Crystal; Case; Functional; Remark; Result
SiO2/4H-SiC(1-100); "O vacancy (charge 0; 4.6 Å into the amorphous SiO2 from the interface; nearest its centre are Si at 1.5 Å, Si at 1.5 Å and O at 2.5 Å) in a stack"; PBEsol on HSE06 geometries; "atoms' shifts narrowly missed their lab check; one small model of the interface"; "initial-state contribution to the defect-induced Si 2p binding-energy shift ΔEB of an individual atom 1.5 Å from the defect center (algebraically lower of 2 distinct shifts at that distance) -0.05 eV; initial-state ΔBE(Si 2p) due to the defect (single atom, higher ΔBE of 2 site types 1.5 Å from defect center) 0.02 eV; O 1s ΔBE due to the defect (initial state, single atom, r = 2.5 Å from the defect centre) 0.04 eV; defect-induced O 1s XPS binding energy shift in the initial-state approximation, averaged over 2 atoms located 2.6 Å from the center of the defect 0.07 eV; initial-state contribution to the defect-induced O 1s binding-energy shift ΔEB of an individual atom 2.7 Å from the defect center (algebraically lower of 2 distinct shifts at that distance) -0.03 eV; defect-induced O 1s core-level binding energy shift (initial-state approximation, mean of 2 atoms at 2.7 Å from the defect centre, higher-valued of 2 groups there) 0.05 eV"
SiO2 on Si3N4; "Si dangling bond (backed by three N) with P in place of the Si (charge 0; 2.1 Å into the amorphous Si3N4 from the interface; nearest its centre are P at 0.0 Å, N at 1.7 Å and N at 1.7 Å) in a stack"; PBEsol on HSE06 geometries; "atoms' shifts narrowly missed their lab check; one small model of the interface"; "initial-state ΔBE(Si 2p) due to the defect (single atom, higher ΔBE of 2 site types 3.1 Å from defect center) 0.07 eV; O 1s ΔBE due to the defect (initial state, single atom, r = 3.1 Å from the defect centre) -0.03 eV; Si 2p ΔBE due to the defect (initial state, single atom, r = 3.2 Å from the defect centre) 0.14 eV; O 1s ΔBE due to the defect (initial state, single atom, r = 3.3 Å from the defect centre) 0.01 eV; defect-induced N 1s XPS binding energy shift in the initial-state approximation, averaged over 2 atoms located 3.4 Å from the center of the defect -0.01 eV; N 1s ΔBE due to the defect (initial state, single atom, r = 3.5 Å from the defect centre) -0.03 eV"
nitrided SiO2/Si0.75Ge0.25(110) (strained to Si); "Si dangling bond (backed by three O) (charge 0; spin moment 1 μB; 6.1 Å into the amorphous SiO2 from the interface; nearest its centre are Si at 0.0 Å, O at 1.6 Å and O at 1.6 Å) in a stack"; PBEsol on HSE06 geometries; "atoms' shifts narrowly missed their lab check; one small model of the interface"; "Si 2p ΔBE due to the defect (initial state, single atom, r = 0.0 Å from the defect centre) 0.26 eV; defect-induced O 1s XPS binding energy shift in the initial-state approximation, averaged over 3 atoms located 1.6 Å from the center of the defect 0.11 eV; Si 2p ΔBE due to the defect (initial state, single atom, r = 3.0 Å from the defect centre) 0.03 eV; defect-induced Si 2p XPS binding energy shift in the initial-state approximation, averaged over 2 atoms located 3.1 Å from the center of the defect 0.02 eV; O 1s ΔBE due to the defect (initial state, single atom, r = 3.2 Å from the defect centre) 0.02 eV; defect-induced O 1s XPS binding energy shift in the initial-state approximation, averaged over 2 atoms located 3.5 Å from the center of the defect 0.01 eV"
model 2 of the SiO2/Si(001) interface; "interstitial H (charge +1; 0.3 Å into the Si from the interface; nearest its centre are H at 0.0 Å, Si at 1.7 Å and Si at 1.7 Å) in a stack"; PBEsol on HSE06 geometries; "atoms' shifts narrowly missed their lab check; one small model of the interface"; "initial-state contribution to the defect-induced Si 2p binding-energy shift ΔEB of an individual atom 3.2 Å from the defect center (algebraically lower of 2 distinct shifts at that distance) 0.28 eV; initial-state ΔBE(Si 2p) due to the defect (single atom, higher ΔBE of 2 site types 3.2 Å from defect center) 0.51 eV; Si 2p ΔBE due to the defect (initial state, single atom, r = 3.4 Å from the defect centre) 0.50 eV; Si 2p ΔBE due to the defect (initial state, single atom, r = 3.6 Å from the defect centre) 0.45 eV; O 1s ΔBE due to the defect (initial state, single atom, r = 3.6 Å from the defect centre) 0.55 eV; defect-induced Si 2p XPS binding energy shift in the initial-state approximation, averaged over 2 atoms located 3.8 Å from the center of the defect 0.39 eV"
Hf0.5Zr0.5O2/SiO2 bilayer on (001) silicon; "O vacancy (charge 0; 2.3 Å into the amorphous SiO2 from the SiO2/Hf0.5Zr0.5O2 interface nearest the channel's lower face; nearest its centre are Si at 1.3 Å, Si at 1.6 Å and O at 2.3 Å) in a stack"; PBEsol on HSE06 geometries; "atoms' shifts narrowly missed their lab check; one small model of the interface; includes a wider rearrangement of the stack"; "Si 2p ΔBE due to the defect (initial state, single atom, r = 3.8 Å from the defect centre) -0.10 eV; Si 2p ΔBE due to the defect (initial state, single atom, r = 4.0 Å from the defect centre) 0.15 eV; Zr 3d ΔBE due to the defect (initial state, single atom, r = 4.0 Å from the defect centre) -0.02 eV; Hf 4f ΔBE due to the defect (initial state, single atom, r = 4.1 Å from the defect centre) -0.20 eV"
monoclinic HfO2(001) on amorphous SiO2; "O vacancy with added 2 F (charge 0; 0.1 Å into the amorphous SiO2 from the interface; nearest its centre are F at 1.1 Å, F at 1.4 Å and Si at 2.0 Å) in a stack"; PBEsol on HSE06 geometries; "atoms' shifts narrowly missed their lab check; one small model of the interface; atoms move off their sites"; "Si 2p ΔBE due to the defect (initial state, single atom, r = 3.5 Å from the defect centre) -0.13 eV; O 1s ΔBE due to the defect (initial state, single atom, r = 3.6 Å from the defect centre) 0.15 eV; Hf 4f ΔBE due to the defect (initial state, single atom, r = 3.8 Å from the defect centre) -0.35 eV; initial-state contribution to the defect-induced O 1s binding-energy shift ΔEB of an individual atom 3.9 Å from the defect center (algebraically lower of 2 distinct shifts at that distance) -0.43 eV; initial-state ΔBE(O 1s) due to the defect (single atom, higher ΔBE of 2 site types 3.9 Å from defect center) -0.05 eV; Si 2p ΔBE due to the defect (initial state, single atom, r = 4.4 Å from the defect centre) -0.29 eV"
Si3N4 on polar-face GaN; "Si dangling bond (backed by three N) (charge 0; spin moment 1 μB; 5.1 Å into the amorphous Si3N4 from the interface at the N face (000-1) of GaN; nearest its centre are Si at 0.0 Å, N at 1.7 Å and N at 1.7 Å) in a stack"; PBEsol on HSE06 geometries; "atoms' shifts narrowly missed their lab check; one small model of the interface"; "Si 2p ΔBE due to the defect (initial state, single atom, r = 3.0 Å from the defect centre) 0.03 eV; N 1s ΔBE due to the defect (initial state, single atom, r = 3.0 Å from the defect centre) 0.01 eV; N 1s ΔBE due to the defect (initial state, single atom, r = 3.1 Å from the defect centre) 0.02 eV; defect-induced Si 2p XPS binding energy shift in the initial-state approximation, averaged over 2 atoms located 3.1 Å from the center of the defect -0.01 eV; N 1s ΔBE due to the defect (initial state, single atom, r = 3.4 Å from the defect centre) 0.03 eV; N 1s ΔBE due to the defect (initial state, single atom, r = 3.5 Å from the defect centre) -0.01 eV"
layer of (100)-oriented o-Hf0.5Zr0.5O2 with an amorphous SiO2 underlayer; "O vacancy (charge 0; 1.9 Å into the amorphous SiO2 from the interface; nearest its centre are Si at 1.2 Å, Si at 1.3 Å and O at 2.1 Å) in a stack"; PBEsol on HSE06 geometries; "atoms' shifts narrowly missed their lab check; one small model of the interface; the alloy is an ordered stand-in"; "Si 2p ΔBE due to the defect (initial state, single atom, r = 1.2 Å from the defect centre) 0.05 eV; Si 2p ΔBE due to the defect (initial state, single atom, r = 1.3 Å from the defect centre) -0.04 eV; O 1s ΔBE due to the defect (initial state, single atom, r = 2.1 Å from the defect centre) 0.18 eV; O 1s ΔBE due to the defect (initial state, single atom, r = 2.3 Å from the defect centre) 0.12 eV; defect-induced O 1s XPS binding energy shift in the initial-state approximation, averaged over 2 atoms located 2.5 Å from the center of the defect -0.01 eV; O 1s ΔBE due to the defect (initial state, single atom, r = 2.6 Å from the defect centre) 0.02 eV"